Calculated properties

The (100) surface plane of ZrIr₂In [I4/mmm] (4.3 Å thick film) was studied in r²SCAN, where its WF equals 4.06 eV.
A (110)-oriented film of Sr₂Sn₂Bi (approximately 9 Å thick, indexed in the unit cell of the ordered structure) was studied in GGA-PBEsol, where its WF equals 3.15 eV.
The (10-10) surface plane of La₆IrCo [R-3] (5.9 Å thick film) was studied in r²SCAN, where its WF equals 2.58 eV.
Within GGA-PBEsol, the (010) surface plane of La₂WMoC₃ [Cm] (5.1 Å thick film) is found to have a WF of 2.90 eV.
The (100) surface of NbNiAl2 [I-4m2] (5.7 Å film) was studied in MS1, where its WF equals 4.22 eV.
Within mTASK, a (0001)-oriented film of Co₃Pd (t ≈ 8 Å, outermost Pd atoms replaced with W) (remark: doubtful) is found to have a WF of 4.55 eV.
The (110) surface plane of Ti₂MoCu [Fm-3m] (8.7 Å thick film) was studied in HSEsol, where its WF equals 4.49 eV.
Within optB88-vdW, the (110) surface plane of Ti₅NbCo₄ [P4/mmm] (6.3 Å thick film) is found to have a WF of 3.76 eV.
The (110) surface plane of tetragonal GeP (7.5 Å thick film) was studied in HISS, where its WF equals 4.81 eV.
Within r²SCAN, the (101) surface plane of IrNiSn₄ [P4/mmm] (10.9 Å thick film) (remark: doubtful) is found to have a WF of 4.38 eV.
Within LDA, a (110)-oriented film of MgCo₃Al₂ (t ≈ 8 Å, outermost Al atoms replaced with Tl) (remark: doubtful) is found to have a WF of 4.10 eV.
Within r2SCAN+SOC, the (10-10) surface plane of Sr₃RhIn₃Sn₂ [P-62m] (20.0 Å thick film) is found to have a WF of 3.08 eV.
The (11-20) surface plane of PtB [P-3m1] (9.2 Å thick film) was studied in LDA, where its WF equals 5.42 eV.
Within GGA-PBEsol, the (11-20) surface of TaNb2VN4 [P3m1] (4.3 Å film) is found to have a WF of 3.89 eV.
The (101) surface plane of Ti₄NiZn [P4/mmm] (11.4 Å thick film) was studied in GGA-PBEsol, where its WF equals 3.29 eV.
The (100) surface plane of Ag₂Zn₈Ga [C2/m] (20.1 Å thick film) was studied in r²SCAN, where its WF equals 4.22 eV.